Zr0.625V0.375O2 (P21/c), random alloy | DFT-r2SCAN (remark: The cell didn't keep the structure that is given, since its atoms lie 0.33 Å (rms) from their sites, so its values are those of a distorted form) | average length of the zirconium–oxygen bonds in this structure 2.16 Å | average length of the vanadium–oxygen bonds in this structure 1.99 Å
(110)-oriented CaZnO₂ surface (Pna2₁, #33), outermost layer O, subsurface Ca and Ca, from the bulk band edges | DFT-HSE06 | electron affinity 0.6 eV
CdInICl₂ (P2₁/m, #11) | r²SCAN+rVV10 | energy above the convex hull 68 meV per atom | crystal binding energy relative to isolated atoms 2.61 eV/atom | ρ 4.70 g/cm^3 | DFT+SOC formation energy -0.990 eV/atom
ordered Ga₀.₅Al₀.₅P (R3m, #160), Cr_Ga | r²SCAN with HSE06 band edges | number of unpaired electrons (q = +1) 2 | number of unpaired electrons (q = 0) 3 | number of unpaired electrons (q = -1) 4 | number of unpaired electrons (q = -2) 5